First-principles data

SnGe2Si21 (space group Cm) by PBEsol → energy of mixing from SnSi7 and GeSi7 in the Cm structure -2.266 meV/atom